undercoordinated Ge atom (three bonds to Si, one dangling bond) near the boundary between SiO₂ and the (001) surface of relaxed Si₀.₇₅Ge₀.₂₅, 0.5 Å into the Si0.75Ge0.25 from interface 2, total charge +1, reaction: Ge-H → bare Ge + H in a nearby bond by DFT (r2SCAN) (remark: one path at one site in one model; the same calculation in HSE06 missed its lab check) → transition-state energy relative to the neutral passivated site and a hole at the Si₀.₇₅Ge₀.₂₅ valence-band maximum 2.46 eV